Compound & Space group & Theory & Remark & ΔH$_{mix}$ from the Fd$\bar{3}$m end members Si and Ge [meV atom⁻¹] \\
\hline
zinc-blende Si$_{0.5}$Ge$_{0.5}$ & - & PBE0 & doubtful: it includes the strain energy of another functional's geometry & 16.00 \\
ordered Si$_{0.625}$Ge$_{0.375}$ & P$\bar{4}$3m & GFN1-xTB (tight binding) & - & -67.57 \\
ordered Si$_{0.375}$Ge$_{0.625}$ & P$\bar{4}$3m & DFT-PBEsol & doubtful & 14.02 \\